Computed values

Crystal  Symmetry  Case  Functional  Remark  Result
Co5W (10-10) surface  P-62m  7.5 Å film  GAM  -  theoretical bandgap 0.00 eV
Al3GaCu4Y2  P-4m2  Ge_Ga, 1 in 4  PBEsol  -  substitutional energy -0.15 eV
HfNi  P31m  -  WC  -  N(E) within ~0.4 eV of EF 0.910 states/eV per atom
In5GaP4As2  P3m1  neutral As-on-In antisite (site 5 of 5), 36-atom cell  PBEsol  -  theoretical HOMO-LUMO gap 0.000 eV
PtPdFe6  P4/mmm  -  HSE06  -  net spin moment 2.40 Bohr magnetons per atom
Sn3In3Au3Pd  P3m1  Pd_Sn[0] (6-fold site), 30-atom cell, from the pure elements  PET-OMat-S (machine-learned potential)  -  defect formation energy 0.31 eV
SiN2  Pa-3  Bi substituting for Si, 1 in 16  r2SCAN  -  net spin magnetization integrated over the cell 1 μB; largest local spin magnetic moment μ_spin 0.149 μB
Zr2N2O (010) surface  C2/m  8.5 Å film  r2SCAN  -  valence band maximum below the vacuum level 4.70 eV
AgGa2Al3  C2/m  (010) surface, 13.0 Å film  HSE06  doubtful: it includes the strain energy of another functional's geometry  specific surface energy 0.76 J/m2
Ni4PtFe3  Cmmm  -  WC  -  N(E) within ~0.4 eV of EF 0.794 states/eV per atom; spin polarization P close to the Fermi level -56.27 %; largest local spin magnetic moment μ_spin 2.923 μB
aluminium diboride  P6/mmm  Co_Al, 1 in 18  PBEsol+SOC  doubtful  N(E) within ~0.4 eV of EF 0.141 states/eV per atom; net spin magnetization integrated over the cell 1.832 μB
Al2GaP3  Cc  -  PBEsol  -  formation enthalpy -0.52 eV/atom
VNCl4  P-1  Si substituting for N, 1 in 6  TASK  -  net spin magnetization integrated over the cell 3 μB; largest local spin magnetic moment μ_spin 2.170 μB
InIr2Ti2  P4/mbm  In_Ti[0], 30-atom cell  r2SCAN  -  mean radial displacement of the defect's first coordination shell (positive outward) 0.034 Å; maximum host-atom displacement 0.068 Å
Al2Hg4Cu2TeSe7  Pm  -  r2SCAN  -  crystal density 6.635 g/cc; avg. NN distance rNN 2.487 Å; cell length a 6.908 Å; b 8.256 Å; c lattice constant 7.302 Å; conventional unit-cell parameter β 90.40 degrees
Hf5Te4  I4/m  Ir_Hf (13-fold site), 1 in 15  MS0  -  N(E) within ~0.4 eV of EF 0.568 states/eV per atom
Ga3Co4Mg  R-3m  Ge_Ga (8-fold site), 1 in 12  HSE12  -  N(E) within ~0.4 eV of EF 0.134 states/eV per atom
ordered MgS0.25Te0.75  Pmm2  -  r2SCAN  -  cell length a 4.427 Å; b 8.917 Å; c lattice constant 6.203 Å
Ga2NiRh4Mn  P4/mmm  Zn_Ni, 1 in 4  PBEsol+DMFT  -  largest paramagnetic-state d-shell local moment at long times 3.897 μB; maximum equal-time d-shell moment 4.017 μB
PtSn2ZrSe8  C2  atomically thin sheet, 1 layer  HSE06  -  electron affinity (EA) 4.91 eV
HgCd7S6Te2  P3m1  Cd_i[0], 48-atom cell  r2SCAN  -  maximum host-atom displacement 0.206 Å
V3Cr  P4/mmm  (110) surface, 4.1 Å film  SG4  -  vacuum work function 4.61 eV
VNb4Ge3 (100) surface  I4/mcm  10.0 Å film  HSE12s  -  N(E) within ~0.2 eV of EF 0.618 states/eV per atom
AgHf6Sb2  P-62m  -  PBEsol  -  lowest zone-centre optic mode frequency (negative when imaginary) 84.19 cm⁻¹